DFT results

Task: estimate the optB88-vdW//PBE0-D3(BJ) result for the gas-phase reaction Al(dmap)Cl2 → Al(dmap)Cl + Cl (dmap: 1-dimethylamino-2-propoxide) (remark: not checked against measurements).
Answer: ΔH_298K of reaction 502.4 kJ mol⁻¹

Task: estimate the RPBE//PBE0-D3(BJ) result for the gas-phase reaction SiBrI3 → SiI3 + Br (remark: not checked against measurements).
Answer: ΔH_298K of reaction 295.6 kJ mol⁻¹

Q: What does PBE0-D3(BJ)//ωB97X-D3(BJ) give for gas-phase ligand exchange between Al(C2H5)3 and AlH3 to form AlH(C2H5)2 and AlH2(C2H5) (remark: not checked against measurements)?
A: The 298 K reaction enthalpy is -0.4 kJ mol⁻¹.

Q: What does PBE0-D3(BJ)//ωB97X-D3(BJ) give for the gas-phase silylation SiH2Cl2 + SiH2Cl2 → SiHCl2SiHCl2 + H2 (remark: not checked against measurements)?
A: The 298 K reaction enthalpy is 7.8 kJ mol⁻¹.

Q: What does PBE0-D3(BJ) give for the gas-phase reaction Ge2H6 → GeH2 + GeH4 (remark: not checked against measurements)?
A: The ΔH_298K for the reaction is 189.2 kJ mol⁻¹ and the entropy change of the reaction at 298 K and 1 bar is 139 J/(mol K).

Q: What does CCSD(T)//PBE0-D3(BJ) give for the gas-phase reaction Al(CH3CH(CH2)CH3)2Br → AlBr + CH3CH(CH3)CH2CH2CH(CH3)CH3 (remark: not checked against measurements)?
A: The ΔH_298K of reaction is 89.4 kJ mol⁻¹.

Task: estimate the r2SCAN+rVV10//PBE0-D3(BJ) result for the gas-phase reaction cyclo[CH(CH3)CH2CH2CH2CH2CH2] → cyclo[C(CH3)CH2CH2CH2CH2CH] + H2 (remark: not checked against measurements).
Answer: ΔH_298K of reaction 114.7 kJ mol⁻¹

Q: What does ωB97M(2)//PBE0-D3(BJ) give for the gas-phase reaction SnMe(NMe2)3 + NH3 → Sn(NH2)(NMe2)3 + CH4 (remark: not checked against measurements)?
A: The ΔH_298K for the reaction is -21.0 kJ mol⁻¹.

Q: What does r2SCAN-D4//ωB97X-D3(BJ) give for the gas-phase silylation reaction MoOCl3 + SiHCl3 → MoO(SiCl3)Cl2 + HCl (remark: not checked against measurements)?
A: The 298 K reaction enthalpy is 68.0 kJ mol⁻¹.

Q: What does PBE0-D3(BJ)//ωB97X-D3(BJ) give for the gas-phase reaction TaF5 + HCl → TaClF4 + HF (remark: the same calculation in ωB97M-V missed its lab check on transition metals' reaction enthalpies)?
A: The 298 K reaction enthalpy is 26.6 kJ mol⁻¹.

Q: What does PBE0-D3(BJ) give for the gas-phase reaction Zn(OtBu)2 → Zn(OH)(OtBu) + Me2C=CH2 (remark: not checked against measurements)?
A: The ΔH_298K for the reaction is 64.0 kJ mol⁻¹ and the entropy change of the reaction at 298 K and 1 bar is 192 J/(mol K).

Q: What does CCSD(T)//ωB97X-D3(BJ) give for the gas-phase addition of N2H4 to WOF4 to form W(NH2NH)(OH)F4 (remark: not checked against measurements)?
A: The 298 K reaction enthalpy is -20.8 kJ mol⁻¹.

Q: What does PW6B95-D3(BJ)//ωB97X-D3(BJ) give for the gas-phase reaction Si(CH3)2(N(CH3)2)2 + Si(OH)(OSiH3)3 → Si(OH)(CH3)2(N(CH3)2) + Si(OSiH3)3(N(CH3)2) (second reactant: a molecular model of a lone silanol; surface modeled: silica) (remark: not checked against measurements)?
A: The 298 K reaction enthalpy is -5.4 kJ mol⁻¹.

Q: What does r2SCAN-D4//PBE0-D3(BJ) give for the gas-phase reaction CH2CHNCH2 → CH2CNCH2 + H (remark: not checked against measurements)?
A: The ΔH_298K of reaction is 365.2 kJ mol⁻¹.

Task: estimate the PW6B95-D3(BJ)//ωB97X-D3(BJ) result for the gas-phase abstraction Pt(MeCp)(CH3)3 + OH → Pt(MeCp)(CH2)(CH3)2 + H2O (remark: the same calculation in ωB97M-V missed its lab check on transition metals' reaction enthalpies).
Answer: 298 K reaction enthalpy -73.1 kJ mol⁻¹

Task: estimate the r2SCAN-D4//ωB97X-D3(BJ) result for the gas-phase abstraction Cu(iPr-amd) + CH3 → Cu(CH3CH(CH3)NC(CH3)NC(CH3)CH3) + CH4 (iPr-amd: N,N'-diisopropylacetamidinate) (remark: the same calculation in ωB97M-V missed its lab check on transition metals' reaction enthalpies).
Answer: 298 K reaction enthalpy -128.3 kJ mol⁻¹

Task: estimate the ωB97M(2)//PBE0-D3(BJ) result for the gas-phase reaction ZrH4 + H2S → ZrH3(SH) + H2 (remark: not checked against measurements).
Answer: ΔH_298K for the reaction -146.3 kJ mol⁻¹

Q: What does RPBE//PBE0-D3(BJ) give for the gas-phase reaction RhCl3 → RhCl2 + Cl (remark: not checked against measurements; a ground state's spin is unsure)?
A: The ΔH_298K of reaction is 217.4 kJ mol⁻¹.

Q: What does CCSD(T)//ωB97X-D3(BJ) give for the gas-phase reaction WF6 + SiH(OSiH3)3 → WHF5 + SiF(OSiH3)3 (second reactant: a molecular model of a hydride; surface modeled: silica) (remark: not checked against measurements)?
A: The 298 K reaction enthalpy is 7.7 kJ mol⁻¹.

Q: What does ωB97M-V//PBE0-D3(BJ) give for the gas-phase reaction SiF3(O2CH) → SiHF3 + CO2 (remark: not checked against measurements)?
A: The ΔH_298K for the reaction is 65.9 kJ mol⁻¹, the Gibbs free energy change of the reaction at 298 K and 1 bar is 25 kJ mol⁻¹, the Gibbs free energy change of the reaction at 500 K and 1 bar is -3 kJ mol⁻¹ and the Gibbs free energy change of the reaction at 700 K and 1 bar is -32 kJ mol⁻¹.

Q: What does r2SCAN-D4//ωB97X-D3(BJ) give for the insertion reaction WO2Cl2 + SiH2 → WO2(SiH2Cl)Cl in the gas phase (remark: the same calculation in ωB97M-V missed its lab check on transition metals' reaction enthalpies)?
A: The 298 K reaction enthalpy is -209.0 kJ mol⁻¹.

Q: What does ωB97M-V//ωB97X-D3(BJ) give for the gas-phase ligand exchange InF3 + AlH(CH3)2 → InHF2 + Al(CH3)2F (remark: not checked against measurements)?
A: The 298 K reaction enthalpy is -182.3 kJ mol⁻¹, the Gibbs free energy of reaction at 100 °C and 1 bar is -184.8 kJ mol⁻¹, the Gibbs free energy of reaction at 200 °C and 1 bar is -185.7 kJ mol⁻¹, the Gibbs free energy of reaction at 300 °C and 1 bar is -186.6 kJ mol⁻¹ and the Gibbs free energy of reaction at 400 °C and 1 bar is -187.5 kJ mol⁻¹.

Q: What does PBE0-D3(BJ) give for the gas-phase reaction MoCp(allyl)(CO)2 + NH3 → MoCp(NH2)(CO)2 + propene (remark: not checked against measurements)?
A: The ΔH_298K for the reaction is 73.8 kJ mol⁻¹ and the entropy change of the reaction at 298 K and 1 bar is 43 J/(mol K).

Task: estimate the ωB97M(2)//PBE0-D3(BJ) result for the gas-phase reaction IrHCl2 → IrCl + HCl (remark: not checked against measurements; spin-orbit coupling is treated only roughly).
Answer: ΔH_298K for the reaction 243.3 kJ mol⁻¹